Simulation summary

Task: estimate the PET-OMat-S (machine-learned potential) result for ordered Na$_{0.5}$Li$_{0.5}$Si$_2$N$_3$ [Cm, No. 8].
Answer: shear modulus (Hill average) 118.6 GPa, Young's modulus (Hill average) 287.7 GPa, highest zone-centre vibration of the computed cell 1116 cm⁻¹, energy of mixing from NaSi2N3 and LiSi2N3 in the Cmc21 structure 11.68 meV/atom, Poisson's ratio (Hill average) 0.213 and longitudinal speed of sound in a polycrystal 10.39 km/s

Q: What does SevenNet-l3i5 (machine-learned potential) give for Mg$_2$BiSb$_3$O$_{12}$ [Cmm2, No. 35]?
A: The shear modulus (Hill average) is 78.00 GPa, the Young's modulus (Hill average) is 198.1 GPa, the highest zone-centre vibration of the computed cell is 705.5 cm⁻¹, the energy of mixing from MgBi2O6 and MgSb2O6 in the P42/mnm structure is 6.668 meV/atom, the Poisson's ratio (Hill average) is 0.270 and the longitudinal speed of sound in a polycrystal is 6.303 km/s.

Q: What does PET-MAD-S 1.6+D3(BJ) (machine-learned potential) give for zincblende InP?
A: The shear modulus (Hill average) is 29.64 GPa, the Young's modulus (Hill average) is 77.42 GPa, the elastic constant C11 is 90.76 GPa, the elastic constant C12 is 54.38 GPa, the elastic constant C44 is 41.11 GPa and the Poisson's ratio (Hill average) is 0.306.
When it is measured, the shear modulus is 34 GPa, the Young's modulus is 92 GPa (zincblende, single crystal, 300 K, any direction within (111) plane, derived from measured elastic constants, ultrasound velocity), the C11 is 102.2 GPa (zinc blende, 300 K), the C12 is 57.6 GPa (single crystal, 298 K), the C44 is 45.6 GPa (zincblende, 300 K) and the Poisson's ratio is 0.36.

Q: What does vdW-DF-cx give for zinc-blende CdTe [F-43m]?
A: The shear modulus (Hill average) is 12.01 GPa, the Young's modulus (Hill average) is 33.21 GPa, the elastic constant C11 is 56.32 GPa, the elastic constant C12 is 42.39 GPa, the elastic constant C44 is 17.30 GPa and the Poisson's ratio (Hill average) is 0.382.
As measured, it has a shear modulus of 14 GPa (polycrystal, 298 K), a Young's modulus of 37.3 GPa, a C11 of 53.5 GPa (300 K), a C12 of 36.9 GPa (300 K), a C44 of 20.44 GPa (single crystal, 293 K, ultrasonic) and a Poisson's ratio of 0.4.

Q: What does rigid-ion Morse (force field) give for Ba$_2$SrSn$_3$O$_9$ [P$\bar{3}$m1, No. 164]?
A: The shear modulus (Hill average) is 91.86 GPa, the Young's modulus (Hill average) is 229.9 GPa, the highest zone-centre vibration of the computed cell is 808.4 cm⁻¹, the energy of mixing from BaSnO3 and SrSnO3 in the Pm-3m structure is 1.451 meV/atom, the Poisson's ratio (Hill average) is 0.251 and the longitudinal speed of sound in a polycrystal is 6.336 km/s.

Task: estimate the SevenNet-0 (machine-learned potential) result for GeC$_7$ [P$\bar{4}$3m, No. 215].
Answer: shear modulus (Hill average) 209.1 GPa, Young's modulus (Hill average) 489.9 GPa, energy of mixing from Ge and C in the Fd-3m structure 645.0 meV/atom, Poisson's ratio (Hill average) 0.171, Vickers hardness (empirical estimate) 31.57 GPa and longitudinal speed of sound in a polycrystal 10.46 km/s

Q: What does PET-OMat-S (machine-learned potential) give for Ti$_4$CN$_3$ [P4/mmm, No. 123]?
A: The shear modulus (Hill average) is 173.8 GPa, the Young's modulus (Hill average) is 427.5 GPa, the elastic constant C11 is 488.4 GPa, the elastic constant C12 is 171.0 GPa, the elastic constant C13 is 135.2 GPa and the elastic constant C33 is 515.6 GPa.

Q: What does PBEsol give for ordered Sc$_{0.5}$Al$_{0.5}$N [P4/mmm, No. 123]?
A: The shear modulus (Hill average) is 177.7 GPa, the Young's modulus (Hill average) is 422.6 GPa, the energy of mixing from ScN and AlN in the Fm-3m structure is 190.7 meV/atom, the Poisson's ratio (Hill average) is 0.190, the longitudinal speed of sound in a polycrystal is 10.54 km/s and the transverse speed of sound in a polycrystal is 6.526 km/s.

Task: estimate the SevenNet-0 (machine-learned potential) result for Na2TaNbO6 [R3].
Answer: shear modulus (Hill average) 51.44 GPa, Young's modulus (Hill average) 133.7 GPa, elastic constant C11 199.2 GPa, elastic constant C12 70.44 GPa, elastic constant C13 69.27 GPa and elastic constant C33 184.6 GPa

Q: What does PET-OMat-S (machine-learned potential) give for CoCu [C2/m]?
A: The shear modulus (Hill average) is 56.13 GPa and the Young's modulus (Hill average) is 151.6 GPa.

Task: estimate the PET-OMat-S (machine-learned potential) result for ordered Ta$_{0.5}$Nb$_{0.5}$Te$_4$ [P422, No. 89].
Answer: shear modulus (Hill average) 11.80 GPa, Young's modulus (Hill average) 31.01 GPa, highest zone-centre vibration of the computed cell 211.8 cm⁻¹, energy of mixing from NbTe4 and TaTe4 in the P4/mcc structure 2.624 meV/atom, Poisson's ratio (Hill average) 0.314 and longitudinal speed of sound in a polycrystal 2.465 km/s

Q: What does r2SCAN+D4 give for In2GaAlAs2P2 [Pmm2]?
A: The shear modulus (Hill average) is 39.01 GPa, the Young's modulus (Hill average) is 99.38 GPa, the Poisson's ratio (Hill average) is 0.274, the Vickers hardness (empirical estimate) is 5.891 GPa, the longitudinal speed of sound in a polycrystal is 5.176 km/s and the transverse speed of sound in a polycrystal is 2.889 km/s.